Computed values

Cu2MnGeS2Te2 (C2) / GGA-PBEsol / formation enthalpy: -0.20 eV/atom
CoAg8 (I4/mmm) / PET-OMat-S (machine-learned potential) / formation enthalpy: 0.15 eV/atom
La2AlTe (R-3m) / DFT-LDA (remark: doubtful: it includes the strain energy of another functional's geometry) / formation enthalpy: -0.78 eV/atom
Ti6FeGa2 (P-62m) / GGA-PBEsol / formation enthalpy: -0.38 eV/atom
Sc5PdZn4 (P4/mmm) / GGA-PBEsol / formation enthalpy: -0.49 eV/atom
RbKCuP (P2_1/m) / HSE / formation enthalpy: -0.36 eV/atom
Cd2SnZn2Te5 (Cm), ordered Cm structure with 53% unlike-atom pairs / rev-vdW-DF2 (remark: doubtful: it includes the strain energy of another functional's geometry) / formation enthalpy: -0.28 eV/atom
In4Al2N3As3 (P3m1) / TM (remark: doubtful: it includes the strain energy of another functional's geometry) / formation enthalpy: 0.01 eV/atom
C9H5N (P-1) / r²SCAN (remark: doubtful: it includes the strain energy of another functional's geometry) / formation enthalpy: 0.25 eV/atom
Cu3In2 (P-3m1) / GGA-PBEsol / formation enthalpy: 0.02 eV/atom
SnZrSe2Te2 (C2/m) / HSE06+D3(BJ) / formation enthalpy: -0.74 eV/atom
Hf4AlCN4 (I4mm) / r²SCAN / formation enthalpy: -1.66 eV/atom
SrGeBr6 (Fm-3m) / PBEsol+D3(BJ)-ATM / formation enthalpy: -1.12 eV/atom
HgPb4S3Se2 (I4/mmm) / r²SCAN / formation enthalpy: -0.55 eV/atom
CsCdP3O6 (R3) / r²SCAN / formation enthalpy: -1.87 eV/atom
WSn3S2Se6 (P2/m) / rev-vdW-DF2 / formation enthalpy: -0.33 eV/atom
SnSi2O4 (Pmc2_1) / GGA-PBEsol / formation enthalpy: -2.01 eV/atom
Zr6C (P-31m) / SOGGA / formation enthalpy: -0.22 eV/atom
Ba2Mg2Sb3 (C2/m) / GGA-PBEsol / formation enthalpy: -0.85 eV/atom
Ta8Cr (I4/mmm) / PET-OMat-S (machine-learned potential) / formation enthalpy: 0.02 eV/atom
Fe2AsCl (R3m) / MACE-MPA-0 (machine-learned potential) / formation enthalpy: 0.09 eV/atom
Ni3AuZn (C2/c) / PET-OMat-S (machine-learned potential) / formation enthalpy: -0.06 eV/atom
YNi2Zn (Pmma) / r²SCAN / formation enthalpy: -0.42 eV/atom
ZrSiS4 (I41/a) / SevenNet-l3i5 (machine-learned potential) / formation enthalpy: -0.88 eV/atom